A Zn atom (bonded to 4 O; 3.79 Å from the defect) at an O vacancy holding one H (charge +1; as H on metal; the missing O was bonded to 1 In, 2 Ga and 1 Zn; nearest metals Ga at 2.0 Å, Ga at 2.0 Å, Zn at 2.1 Å, In at 2.4 Å and Zn at 3.7 Å) in InGaZnO4 in a low-density amorphous state at 5.24 g/cm³ was studied in r2SCAN (remark: such values missed their lab check; a learned potential made the glass; the structure isn't a minimum in HSE06), where its quadrupole coupling C_Q of ⁶⁷Zn equals 27.2 MHz and its field-gradient asymmetry η equals 0.33.
A Zn atom (bonded to 5 O; 3.84 Å from the defect) at an O vacancy holding one H (charge -1; as H on metal; the missing O was bonded to 1 In and 2 Ga; nearest metals Ga at 1.5 Å, In at 1.6 Å, Ga at 2.3 Å, Ga at 3.3 Å and Zn at 3.6 Å) in amorphous phase of In-Ga-Zn-O with 1:4:1 cation stoichiometry was studied in r2SCAN (remark: such values missed their lab check; a learned potential made the glass; metals trap two of the electrons, and in HSE06 such forms are almost never as stable as charge +1), where its quadrupole coupling C_Q of ⁶⁷Zn equals -16.5 MHz and its field-gradient asymmetry η equals 0.55.